At the ωB97X-D3(BJ) level, gaseous RuF2Cl⁻ (quintet, anion of: chlorodifluororuthenium) shows a Ru Hirshfeld charge of 0.36 e, a Hirshfeld partial charge on each fluorine atom of -0.45 e, a Cl Hirshfeld charge of -0.47 e, a Hirshfeld spin on Ru of 3.40, a spin population (Hirshfeld) of each fluorine atom of 0.20 and a Hirshfeld spin on Cl of 0.20.

At the ωB97X-D3(BJ) level, gaseous Ru(CO)4(CNMe)⁻ (doublet, in loosely held pieces, anion of: tetracarbonyl(methyl isocyanide)ruthenium) shows a Ru Hirshfeld charge of 0.07 e and a Hirshfeld spin on Ru of 0.34.

At the ωB97X-D3(BJ) level, gaseous RuF3⁺ (triplet, cation of: ruthenium trifluoride) (remark: a ground state's spin is unsure) shows a Ru Hirshfeld charge of 1.22 e, a minimum Hirshfeld charge on a single F atom of -0.10 e, a highest net charge on an individual fluorine atom from Hirshfeld population analysis of -0.06 e, a Hirshfeld spin on Ru of 1.74, a lowest integrated spin density on a single F atom (Hirshfeld partitioning) of -0.01 and a maximum Hirshfeld spin population ρ_s(F) of 0.14.

At the ωB97X-D3(BJ) level, gaseous Ru(dmae)2⁺ (doublet, cation of: bis(2-dimethylaminoethoxo)ruthenium) (remark: a ground state's spin is unsure) shows a Ru Hirshfeld charge of 0.57 e, a Hirshfeld charge on each 2-dimethylaminoethoxo ligand of 0.22 e, a Hirshfeld spin on Ru of 0.86 and a Hirshfeld spin population on each 2-dimethylaminoethoxo ligand of 0.07.

According to ωB97X-D3(BJ), gaseous RuI2(CO)⁻ (doublet, anion of: carbonyldiiodoruthenium) has a Ru Hirshfeld charge of 0.06 e, a Hirshfeld partial charge on each iodine atom of -0.40 e, a Hirshfeld charge of the carbonyl ligand of -0.26 e, a Hirshfeld spin on Ru of 0.93, a spin population (Hirshfeld) of each iodine atom of 0.06 and a Hirshfeld spin density on the CO ligand of -0.05.

At the ωB97X-D3(BJ) level, gaseous RuF(CO)3 (name: tricarbonylfluororuthenium) shows a Ru Hirshfeld charge of 0.37 e, a F Hirshfeld charge of -0.40 e, a minimum Hirshfeld charge on a single CO ligand of -0.10 e, a highest sum of the C and O Hirshfeld charges within one carbonyl ligand of 0.07 e, a Hirshfeld spin on Ru of 0.98 and a Hirshfeld spin on F of 0.01.

At the ωB97X-D3(BJ) level, gaseous Ru(CO)3 (name: tricarbonylruthenium) shows a Ru Hirshfeld charge of 0.23 e, a minimum Hirshfeld charge on a single CO ligand of -0.08 e and a highest sum of the C and O Hirshfeld charges within one carbonyl ligand of -0.07 e.

According to ωB97X-D3(BJ), gaseous RuH2(PF3)3⁻ (doublet, anion of: dihydridotris(trifluorophosphine)ruthenium) has a Ru Hirshfeld charge of -0.10 e, a Hirshfeld partial charge on each hydrogen atom of -0.14 e, a least positive Hirshfeld charge on one trifluorophosphine ligand of -0.21 e, a most positive Hirshfeld charge on one trifluorophosphine ligand of -0.19 e, a Hirshfeld spin on Ru of 0.65 and a spin population (Hirshfeld) of each hydrogen atom of 0.03.

At the ωB97X-D3(BJ) level, gaseous Ru(CO)3(CNMe) (name: tricarbonyl(methyl isocyanide)ruthenium) shows a Ru Hirshfeld charge of 0.12 e, a minimum Hirshfeld charge on a single CO ligand of -0.12 e, a highest sum of the C and O Hirshfeld charges within one carbonyl ligand of -0.05 e and a Hirshfeld charge on the methyl isocyanide ligand of 0.18 e.

At the ωB97X-D3(BJ) level, gaseous RuO2Br2⁺ (doublet, cation of: dibromodioxoruthenium) shows a Ru Hirshfeld charge of 0.88 e, a Hirshfeld partial charge on each oxygen atom of -0.11 e, a Hirshfeld partial charge on each bromine atom of 0.17 e, a Hirshfeld spin on Ru of 0.48, a spin population (Hirshfeld) of each oxygen atom of 0.07 and a spin population (Hirshfeld) of each bromine atom of 0.19.

According to ωB97X-D3(BJ), gaseous Ru(NH2)2⁺ (doublet, cation of: diamidoruthenium) has a Ru Hirshfeld charge of 0.81 e, a Hirshfeld fragment charge of each amide (NH2) ligand of 0.10 e, a Hirshfeld spin on Ru of 0.96 and a net Hirshfeld spin per NH2 fragment of 0.02.

According to ωB97X-D3(BJ), gaseous RuO(OH)⁺ (singlet, cation of: hydroxooxoruthenium) has a Ru Hirshfeld charge of 1.06 e, a Hirshfeld partial charge on the terminal oxygen bound to the central ruthenium of -0.08 e and a net Hirshfeld charge of the hydroxide ligand of 0.01 e.

According to ωB97X-D3(BJ), gaseous RuO4⁺ (doublet, cation of: ruthenium tetroxide) has a Ru Hirshfeld charge of 1.20 e, a minimum Hirshfeld charge on a single O atom of -0.09 e, a highest net charge on an individual oxygen atom from Hirshfeld population analysis of -0.01 e, a Hirshfeld spin on Ru of -0.18, a lowest integrated spin density on a single O atom (Hirshfeld partitioning) of -0.18 and a maximum Hirshfeld spin population ρ_s(O) of 0.78.

At the ωB97X-D3(BJ) level, gaseous RuOF2⁺ (quartet, cation of: difluorooxoruthenium) (remark: a ground state's spin is unsure) shows a Ru Hirshfeld charge of 1.25 e, an O Hirshfeld charge of -0.05 e, a Hirshfeld partial charge on each fluorine atom of -0.10 e, a Hirshfeld spin on Ru of 2.14, a Hirshfeld spin on O of 0.48 and a spin population (Hirshfeld) of each fluorine atom of 0.19.

According to ωB97X-D3(BJ), gaseous Ru(NMe2) (name: (dimethylamido)ruthenium) has a Ru Hirshfeld charge of 0.20 e, a Hirshfeld charge of the dimethylamido group of -0.20 e, a Hirshfeld spin on Ru of 2.71 and a Hirshfeld spin population of the NMe2 group of 0.29.

At the ωB97X-D3(BJ) level, gaseous RuCl3(NH2)⁻ (quartet, anion of: amidotrichlororuthenium) (remark: a ground state's spin is unsure) shows a Ru Hirshfeld charge of 0.37 e, a minimum Hirshfeld charge on a single Cl atom of -0.41 e, a highest net charge on an individual chlorine atom from Hirshfeld population analysis of -0.36 e, a Hirshfeld partial charge on the amido ligand of -0.23 e, a Hirshfeld spin on Ru of 2.38 and a lowest integrated spin density on a single Cl atom (Hirshfeld partitioning) of 0.12.